DFT results

DFT-r2SCAN predicts that the niobium silicide Nb<sub>5</sub>Si<sub>3</sub> [I4/mcm, #140] has a spin polarisation of the current, negative for the minority spin of 0.00 %, a lowest plasma frequency of any direction of 3.63 eV, a highest plasma frequency of any direction of 3.74 eV, a resistivity times mean free path of 18.1 10⁻¹⁶ Ω m², a resistivity times mean free path, along the best axis of 17.2 10⁻¹⁶ Ω m² and a resistivity times mean free path, along the worst axis of 18.6 10⁻¹⁶ Ω m².
DFT-r2SCAN predicts that the scandium hafnium nitride Sc<sub>3</sub>HfN<sub>4</sub> [Cmmm, #65] has a spin polarisation of the current, negative for the minority spin of 0.00 %, a lowest plasma frequency of any direction of 5.02 eV, a highest plasma frequency of any direction of 5.22 eV, a resistivity times mean free path of 16.4 10⁻¹⁶ Ω m², a resistivity times mean free path, along the best axis of 16.0 10⁻¹⁶ Ω m² and a resistivity times mean free path, along the worst axis of 17.3 10⁻¹⁶ Ω m².
r²SCAN+rVV10 predicts that Po<sub>5</sub>Te<sub>4</sub>I [I4/mmm, #139] has a spin polarisation of the current, negative for the minority spin of 0.00 %, a root-mean-square Fermi velocity of 14.86 10⁵ m/s, a resistivity times mean free path of 10.8 10⁻¹⁶ Ω m², a resistivity times mean free path, along the best axis of 7.2 10⁻¹⁶ Ω m², a plasma frequency along a of 10.10 eV and a plasma frequency along b of 10.10 eV.
r²SCAN+rVV10 predicts that the Nd-Bi compound Nd<sub>5</sub>Bi<sub>3</sub> [P6<sub>3</sub>/mcm, #193] has a spin polarisation of the current, negative for the minority spin of 0.00 %, a root-mean-square Fermi velocity of 3.33 10⁵ m/s, a lowest plasma frequency of any direction of 2.02 eV, a resistivity times mean free path of 23.8 10⁻¹⁶ Ω m², a resistivity times mean free path, along the best axis of 13.5 10⁻¹⁶ Ω m² and a resistivity times mean free path, along the worst axis of 38.4 10⁻¹⁶ Ω m².